Computed values

- monoclinic AsGe, n-type carriers: r²SCAN with spin–orbit coupling (remark: The undoped crystal's own electrons and holes change the coefficient by 10 μV/K or more up to 10¹⁹ per cm³ at 900 K, and the second set's often at heavier doping and lower temperature too. Those values hang on the gap, and on giving electrons and holes the same relaxation time. r2SCAN usually makes a gap too narrow. HSE06 gives these bands a gap of 0.93 eV) thermopower at 600 K for a doping level of 1e+18 cm⁻³ -573 uV/K, thermopower at 600 K for a doping level of 1e+19 cm⁻³ -388 uV/K, thermopower at 600 K for a doping level of 1e+20 cm⁻³ -227 uV/K, thermopower at 600 K for a doping level of 1e+21 cm⁻³ -96 uV/K
- Ba2BiCa2SSb (I4mm), hole transport: r²SCAN with spin–orbit coupling (remark: The undoped crystal's own electrons and holes change the coefficient by 10 μV/K or more up to 10¹⁸ per cm³ at 600 K and up to 10¹⁹ at 900 K, and the second set's often at heavier doping and lower temperature too. Those values hang on the gap, and on giving electrons and holes the same relaxation time. r2SCAN usually makes a gap too narrow. HSE06 gives these bands a gap of 0.56 eV) thermopower at 600 K for a doping level of 1e+18 cm⁻³ 364 uV/K, thermopower at 600 K for a doping level of 1e+19 cm⁻³ 304 uV/K, thermopower at 600 K for a doping level of 1e+20 cm⁻³ 136 uV/K, thermopower at 600 K for a doping level of 1e+21 cm⁻³ 36 uV/K
- Bi2O21S6 (P-1), hole transport: r²SCAN with spin–orbit coupling (remark: The holes are so heavy that they may hop rather than move in bands, which the calculation assumes) thermopower at 600 K for a doping level of 1e+18 cm⁻³ 802 uV/K, thermopower at 600 K for a doping level of 1e+19 cm⁻³ 604 uV/K, thermopower at 600 K for a doping level of 1e+20 cm⁻³ 406 uV/K, thermopower at 600 K for a doping level of 1e+21 cm⁻³ 213 uV/K
- langasite-type Al3NbO14Si2Sr3, hole transport: r²SCAN with spin–orbit coupling thermopower at 600 K for a doping level of 1e+18 cm⁻³ 788 uV/K, thermopower at 600 K for a doping level of 1e+19 cm⁻³ 590 uV/K, thermopower at 600 K for a doping level of 1e+20 cm⁻³ 391 uV/K, thermopower at 600 K for a doping level of 1e+21 cm⁻³ 189 uV/K
- AsBi2Mg6N (Fm-3m), hole transport: HSE06 with spin–orbit coupling thermopower at 600 K for a doping level of 1e+18 cm⁻³ 441 uV/K, thermopower at 600 K for a doping level of 1e+19 cm⁻³ 301 uV/K, thermopower at 600 K for a doping level of 1e+20 cm⁻³ 145 uV/K, thermopower at 600 K for a doping level of 1e+21 cm⁻³ 88 uV/K
- C5H5N2NaO4 (P-1), hole transport: HSE06 with spin–orbit coupling thermopower at 600 K for a doping level of 1e+18 cm⁻³ 706 uV/K, thermopower at 600 K for a doping level of 1e+19 cm⁻³ 508 uV/K, thermopower at 600 K for a doping level of 1e+20 cm⁻³ 310 uV/K, thermopower at 600 K for a doping level of 1e+21 cm⁻³ 121 uV/K
- Sr2MgGe2O7 (P-421m), holes: HSE06 with spin–orbit coupling (remark: The holes are so heavy that they may hop rather than move in bands, which the calculation assumes) thermopower at 600 K for a doping level of 1e+18 cm⁻³ 876 uV/K, thermopower at 600 K for a doping level of 1e+19 cm⁻³ 678 uV/K, thermopower at 600 K for a doping level of 1e+20 cm⁻³ 479 uV/K, thermopower at 600 K for a doping level of 1e+21 cm⁻³ 280 uV/K
- MgBe2P2 (P-3m1), electrons: HSE06 with spin–orbit coupling thermopower at 600 K for a doping level of 1e+18 cm⁻³ -494 uV/K, thermopower at 600 K for a doping level of 1e+19 cm⁻³ -298 uV/K, thermopower at 600 K for a doping level of 1e+20 cm⁻³ -124 uV/K